With harmonic transition-state theory on optB88-vdW//rev-vdW-DF2, we obtain for CH3C(CH)OH(ads) → CH3C(CH)O(ads) + H(ads) on CoSi2(110) with mixed Co/Si termination (remark: the same calculation in rev-vdW-DF2 missed its lab check on barriers) a log10 of the forward rate constant in s⁻¹ at 200 °C of 10.8, a log10 of the forward rate constant in s⁻¹ at 300 °C of 11.2, a log10 of the forward rate constant in s⁻¹ at 400 °C of 11.6 and a log10 of the reverse rate coefficient in s⁻¹ per surface site at 300 °C, for unit coverages of the reacting species of 5.0.
Calculations on the band of the rock of CH3 bonded to Si (the 3rd highest in wavenumber of 3 such; one mode per cell) at the reacting site after the step Si-H* + SiMe3(NMe2) → Si-SiMe3* + HNMe2 on H-saturated Si(100)-2×1 (two H per dimer, one on each Si) (1.2 nm² per periodic cell) with rev-vdW-DF2 (remark: the product may have lower forms) yield a harmonic vibrational frequency of 663 cm^-1.
With r²SCAN+rVV10, we obtain for one HF molecule on free-standing graphene with an N_4V_2 defect (a divacancy whose 4 rim atoms are N) (physisorbed configuration) a centre-of-mass distance to the sheet's mid-plane of 2.10 angstrom, a centre-of-mass distance from the centre of the defect measured parallel to the sheet of 0.44 angstrom, an angle between the line from the molecule's F to its H and the normal that points away from the sheet of 156 degrees, a Bader charge q of the molecule of -0.05 e, a shortest interatomic distance between the molecule's hydrogen and the sheet's nitrogen of 1.79 angstrom and a F-H bond length in the molecule of 0.962 angstrom.
With r²SCAN+rVV10, we obtain for the etch step *RuI + *I → RuI2(g) (the Ru is an adatom, and takes I from the terrace) on Ru(0001) bearing 4.0 terrace I per nm² (1.01 nm² slab cell) (remark: the open-shell product is less sure) a ZPE(separated products) − ZPE(reactants) of -0.03 eV.
Calculations on the etch step (*CH2)SiF3 + HF(g) + H2O(g) → *CH3 + H2O(g) + SiF4(g) (HF breaking the last Si-C back bond, with H2O as the proton's relay) on α-cristobalite SiO2(101) slab terminated by 4.9 single Si–OH groups per nm² of surface (A_cell = 1.63 nm²) with RPBE//r²SCAN+rVV10 (remark: not checked against measurements) yield a ΔE_ads of the co-adsorbed reactant pair (negative if favorable) of -0.90 eV, a ΔE_rxn with reactants and products at infinite separation of -1.28 eV, a reaction energy before product desorption (relative to isolated reactants) of -1.23 eV and a ΔE_des for removal of both gas-phase products of -0.05 eV.
Calculations on a Mn-for-Ga substitution in AsGa (charge -1, spin 5/2, about Td symmetry, nucleus: Ga with 4 As at 2.42 to 2.47 Å, 4.02 Å from the atom with the most spin, mean of 12 alike) with HSE06 (remark: the isotropic part lacks core polarization) yield a ⁶⁹Ga principal hyperfine coupling constant (smallest in magnitude) of 11.9 MHz, a middle principal value of A(⁶⁹Ga) by magnitude of 12.1 MHz and a ⁶⁹Ga A-tensor eigenvalue of largest magnitude of 13.7 MHz.
With HSE06 ΔSCF on r²SCAN+rVV10 geometries, we obtain for an F atom (in C5HF6O2; bonded to C; one of 6 alike) of reacted hexafluoroacetylacetone (enol) (split into C5HF6O2 (on Hf) and H (on O)) on hydroxylated m-HfO2(-111) surface with terminal OH, bridging OH and H2O coverages of 2.3, 2.3 and 2.3 nm⁻² (surface concentration Γ = 0.76 nm⁻²) (remark: its lab check passed, but had no case like this; other products may be lower) a F 1s BE (vs. E_vac of the adsorbate-free surface, one-point calibration to experiment) of 693.41 eV.
With optB88-vdW//rev-vdW-DF2, we obtain for the surface step SiH2I2* → SiHI2* + H* on the Ni termination of δ-Ni2Si(100) (cell axes b < a < c) covered beforehand with 2.9 CH2CHCH2 per nm² (slab cell with a surface area of 1.05 nm²) (remark: the same calculation in rev-vdW-DF2 missed its lab check on clean surfaces' barriers; the layer rearranges into a higher form than its reference, and a lower one may exist) an ETS − E(separately adsorbed products) of 0.37 eV, an apparent activation energy relative to the gas-phase reactant of -1.32 eV and a transition-state destabilization relative to the clean surface, both energies referenced to the gas (positive = less stable) of 0.96 eV.
With RPBE//rev-vdW-DF2, we obtain for the surface reaction CH3CH(CH2)CH3* → CH3C(CH2)CH3* + H* over θ-CuAl2(101) (Al/Cu termination) an activation energy from the adsorbed reactant of 1.19 eV.
With binary-encounter-Bethe (BEB) theory on G0W0 levels//ωB97X-D3(BJ), we obtain for gaseous ZrF4(OMe2) (name: (dimethyl ether)tetrafluorozirconium) (remark: not checked against measurements) a total electron-impact ionization cross section at 200 eV of 13.9 Å², a total electron-impact ionization cross section at 500 eV of 8.87 Å² and a total electron-impact ionization cross section at 1000 eV of 5.57 Å².
With rev-vdW-DF2, we obtain for an ordered monolayer of the amine C6H7N (R-NH2 → RNH2*, R = phenyl) on clean α-Al2O3(1-102) surface (2.74 molecules/nm², 2 per cell) (remark: this kind of calculation missed its lab check; such tilts were far too large) an average tilt of the tails away from the perpendicular to the surface of 47.5 °.
Calculations on the gas-phase dissociation RuH(iPr-amd)(CO)2⁻ → RuH(CO)2⁻ + iPr-amd (iPr-amd: N,N'-diisopropylacetamidinato) with ωB97M-V//ωB97X-D3(BJ) (remark: not checked against measurements) yield a dissociation energy at 0 K of 3.40 eV.
With r²SCAN+rVV10, we obtain for the etch step (*N)2(*NH)Si(NH2) + HF(g) + HF(g) → (*N)2(*NH)SiF + HF(g) + NH3(g) (HF replacing NH2, with a second HF as the proton's relay) on a-Si3N4 surface at coverages of 4.3 nm⁻² for NH2 and 4.3 nm⁻² for NH (scission of the 1.71 Å bond at the Si with starting Si-N bonds of 1.71, 1.71, 1.81 and 1.85 Å, in-plane cell area 1.16 nm²) (remark: its edge-sharing tetrahedra may be unusually reactive; one patch of a glass that a learned potential made; one site of one small amorphous model; the surface is metastable, as it has a lower form) a product Si-F bond length (new bond) of 1.61 angstrom.
With HSE06 on r²SCAN geometries, we obtain for an O atom (bonded to 3 Ga at 1.81 to 2.03 Å) in amorphous In-Ga oxide (In:Ga = 1:5) (defect-free, quenched sample 5) (remark: such values missed their lab check; a learned potential made the glass) a ¹⁷O QCC (C_Q) of 4.81 MHz.
Calculations on the recoil ejection of O from the surface of initially clean TiN(100) surface with O added to a coverage of 16.8 × 10¹⁴ cm⁻² (momentum imparted along the outward normal to O lying 3.24 Å below the uppermost atom and held to the surface by 2 O-Ti bonds, 0.71 nm² surface cell at 0 K) with r2SCAN yield a ⟨d(O-Ti)⟩ to the surface before the kick of 1.85 angstrom, a QTAIM charge of the kicked O atom prior to the kick of -1.09 e and a mean Bader charge ⟨q_Ti⟩ of its bonding partners before the recoil of 2.10 e.
With r²SCAN + Landauer transport, we obtain for Si at the Σ19 (331)[1-10] symmetric tilt grain boundary in fcc Al (substituted for Al, areal solute concentration 1.15 atoms/nm²) (remark: this method missed its lab check on pure metals' clean boundaries; may not be converged) an impurity-induced excess boundary resistance (resistance × area) of 0.001 fΩ m², a Sharvin-corrected specific resistance of 0.375 fΩ m², a mean electron reflectance of 34.0 % and a Landauer conductance divided by cross-sectional area of 0.9062 ×10¹⁵ S/m².
Calculations on Pb on Sb's site in BiSbTe3 (P2/m) (an ordered alloy) with DD-RSH-CAM (remark: this method missed its lab check) yield a most positive stable charge state of 0.00 e and a minimum stable charge state of -1 e.
Calculations on a molecule of O2 occupying an interstice in an amorphous oxide of In and Zn in the atomic ratio 2:1 with HISS (remark: a learned potential made the glass; not checked against measurements, and a related check on crystals missed) yield a standard deviation over sites beside voids of the effective correlation energy U of 0.46 eV.
With LDA, we obtain for In-doped layered hexagonal GaN (8.33% of cation sites, layers held flat) (+1% biaxial strain relative to the wurtzite phase's (0001) plane, one Ga44In4N48 SQS cell) (remark: not checked against measurements) a relative energy with respect to the wurtzite film of 519.3 meV per formula unit.
With r2SCAN, we obtain for an unbroken Si-O bond near the SiO2-on-Si(001) interface (0.7 Å into the amorphous SiO2 from interface 1, total charge 0, reaction: among the atoms of Si-O + HF, a step that breaks F-H and forms Si-F and O-H) (remark: one path at one site in one model; a more direct path may be much lower; not checked against measurements) a transition-state energy relative to the isolated neutral site and gas-phase HF of 0.89 eV.
With HSE06, we obtain for interstitial C near the interface of amorphous Al2O3 on amorphous InGaZn4O7 (1.8 Å into the amorphous InGaZn4O7 from interface 1, bonded to 3 O at charge +4, bonded to 1 O + 2 Zn at charge 0) (remark: one site in one model; one charge is only metastable; the glass itself may hold the carrier; a lower electronic state wasn't relaxed; not converged with the cell's size; its depth differs with its charge; this method missed its lab check) a +2/0 CTL referenced to the VBM of amorphous InGaZn4O7 of 3.43 eV, a trap level (+2/0) below EC of a-InGaZn4O7 of -0.96 eV, a +2/0 CTL referenced to the VBM of amorphous Al2O3 of 3.23 eV and a trap level (+2/0) below EC of a-Al2O3 of 2.21 eV.
Calculations on a short-circuited W(110)/HfO2(001)/W(110) capacitor with a polar Pca2_1 film (film thickness 10 cation planes, BCC W electrodes strained to the film, sharp interfaces, single domain, cubic fluorite reference for P) with PBEsol on r²SCAN+rVV10 geometries (remark: the same calculation in r2SCAN+rVV10 missed its lab check; includes any change in the interface's bonding) yield an electron barrier with polarization pointing away from the electrode minus that with it pointing toward the electrode of -0.44 eV.
Calculations on wurtzite Al0.75Sc0.25N with P on 4.17% of the anion sites (stress-free, one quasi-random Al36Sc12P2N46 cell, uniform polarization reversal through the layered hexagonal structure) with PBEsol (remark: not checked against measurements) yield a ferroelectric switching barrier of 148.3 meV per formula unit, an energy of the polarization-reversed state with respect to the starting state, for a fixed dopant arrangement of 33.6 meV per formula unit and a half of the polarisation reversal 2P_s along the c-axis of 110.8 μC/cm2.
With DD-r²SCAN, we obtain for a Co-for-Al substitution in rhombohedral AlLaO3 (No. 167) (N↑ − N↓ equivalent to 3 μB at q = -1 and 2 μB at q = -2) (remark: a lower electronic state was found; such values missed their lab check) a free-to-bound emission linewidth at 0 K (hole capture in charge state -2) of 0.52 eV.